Simulation summary

In2Ga3P3Te2Se (Pmm2, no. 25) | DFT-LDA | ΔH_mix relative to In2Ga3P3Se3 (Pmm2) and In2Ga3P3Te3 (Pmm2) 7.280 meV per atom
In2Ga3P3TeSe2 (Pmm2, no. 25) | MS0 | ΔH_mix relative to In2Ga3P3Se3 (Pmm2) and In2Ga3P3Te3 (Pmm2) -7.621 meV per atom